Calculated properties

With r²SCAN+rVV10, we obtain for K2Pb3(CO3)3F2 (space group P63/mmc) a d_NN(C–O) of 1.29 Å, a d_NN(Pb–F) of 2.27 Å and a d_NN(K–O) of 2.69 Å.
Calculations on Ta4Nb2C3As3 (space group C2/c) with DFT-r2SCAN yield a number of 4s electrons per arsenic atom in filled states of 1.5, an occupied As 4s band center relative to the Fermi level of -12.25 eV, a number of 4p electrons per arsenic atom in filled states of 3.7 and an occupied As 4p band center relative to the Fermi level of -4.31 eV.
With DFT-r2SCAN, we obtain for La3Pd8Ga3 (space group C2/m) a Re(ε) at 633 nm of -3.7 and an ε″(633 nm) of 16.
Calculations on C6H8CoO4 (space group C2/c) with r²SCAN+rVV10 yield an average cobalt spin moment with its induced spin polarisation included of 3 Bohr magnetons.
Calculations on GdRhBr6 (space group C2) with DFT-HSE06 yield a calculated minimum direct band gap of 2.96 eV.
With DFT-r2SCAN, we obtain for BaCa2MgCu (space group P4/mmm) an unscreened intraband plasma energy of 2.81 eV, a minimum Drude plasma frequency over polarization directions of 2.72 eV, a first (lowest) plasmon energy of 8.98 eV, a plasmonic quality factor −ε_1/ε_2 at 633 nm of 0.68, a solar absorptance α_s (opaque) of 41 % and a luminous transmittance T_lum for a 10 nm thin film of 45 %.
Calculations on ruthenium-99 Mössbauer spectra of Nb2RuAu (space group P4/mmm) with DFT-r2SCAN yield a δ_IS (Ru, rel. to Ru metal) of 0.13 mm/s, a quadrupole coupling eQV_zz at the Ru site of 0.56 mm/s, a V_zz at the Ru nucleus of 7.19 ×10²¹ V/m² and a η of the EFG at Ru of 0.00.
Calculations on Ag3AuZn4 (space group I4/mmm) with DFT-r2SCAN yield an interband imaginary permittivity ε″ at 3 eV of 8.7 and an interband imaginary permittivity ε″ at 5 eV of 3.3.